DFT results

1. pristine Co(0001), surface Co atom (bonded to 9 Co, and to C of the adsorbate; 0.1 Å above the adsorbate-free surface's top heavy atom; one of 3 alike) beside the adsorbed product of the step InMe3 → InMe2* + Me*, coverage = 1.19/nm2: r2SCAN ΔSCF on r2SCAN+rVV10 geometries (remark: its lab check passed, but had no case like this; its calibration, in a metal, may not carry over; the product may have lower forms; about the mean of a spin-split line) Co 2p3/2 binding energy (referenced to the Fermi level, calibrated to one measured line) 778.36 eV